the gas-phase dissociative ionization e⁻ + SiF2(NH3) → SiF2⁺ + NH3 + 2 e⁻ was studied in ωB97M-V//ωB97X-D3(BJ) (remark: not checked against measurements), where its Eth (thermochemical, 0 K) equals 11.41 eV. Within PBE0-D3(BJ)//ωB97X-D3(BJ), F⁻ formation from gas-phase RuF by electron attachment with loss of atomic Ru (remark: not checked against measurements; includes a large, rough spin-orbit shift; an atom's spin-orbit lowering may be too small) is found to have an Eth (thermochemical, 0 K) of 0.98 eV.